First-principles data

r²SCAN+rVV10 predicts that lithium strontium vanadate (LiSrVO4) in I-4 has a density of 3.69 g/cm³, an energy above competing phases of 46 meV/atom and a cohesive energy of 5.74 eV/atom.
DFT (r2SCAN) gives Hf5Pt3 in P6_3/mcm a density of 15.91 g/cm³, an energy above competing phases of 25 meV/atom, a cohesive energy of 7.02 eV/atom and a states at Fermi level of 0.52 per eV per atom.
DFT (r2SCAN) gives bismuth dioxide (BiO2) in C2/c a density of 9.31 g/cm³, an energy above competing phases of 31 meV/atom and a cohesive energy of 3.72 eV/atom.
DFT (r2SCAN) predicts that Na2AuBi in Cmcm has a density of 7.02 g/cm³, an energy above competing phases of -34 meV/atom and a cohesive energy of 2.42 eV/atom.
DFT (r2SCAN) gives V5B2Te in I4/mcm a density of 6.85 g/cm³, a cohesive energy of 5.24 eV/atom and a states at Fermi level of 0.57 per eV per atom.
DFT (r2SCAN) gives Hf5Sn2Te3S9 in Cm a density of 5.62 g/cm³, an energy above competing phases of 44 meV/atom and a cohesive energy of 5.15 eV/atom.
DFT (r2SCAN) predicts that NbO2I in Pnma has a density of 5.22 g/cm³, an energy above competing phases of -16 meV/atom and a cohesive energy of 5.55 eV/atom.
Experiment gives Na2TeO4 (Pbcn) a density of 4.28 g/cm³ (orthorhombic, measured density). DFT (r2SCAN) gives Na2TeO4 in Pbcn a density of 4.34 g/cm³, an energy above competing phases of -22 meV/atom and a cohesive energy of 3.81 eV/atom.
DFT (r2SCAN) predicts that Mg2TiH6 in I4/mmm has a density of 2.05 g/cm³, a cohesive energy of 2.46 eV/atom and a states at Fermi level of 0.348 per eV per atom.
Measurements on LaScO3 (perovskite, Pnma) find a density of 5.786 g/cm³ (from unit-cell volume). DFT (r2SCAN) predicts that LaScO3 in R3c has a density of 5.77 g/cm³, an energy above competing phases of 21 meV/atom and a cohesive energy of 7.11 eV/atom.
Experiment gives ZnFe2O4 (Fd-3m) a density of 5.33 g/cm³ (spinel, specific gravity). DFT-PBE predicts that spinel zinc ferrite has a density of 5.23 g/cm³, an energy above competing phases of 65 meV/atom and a cohesive energy of 4.60 eV/atom.
r²SCAN+U predicts that ScMoF6 in Fm-3m has a density of 3.14 g/cm³ and an energy above competing phases of 6 meV/atom.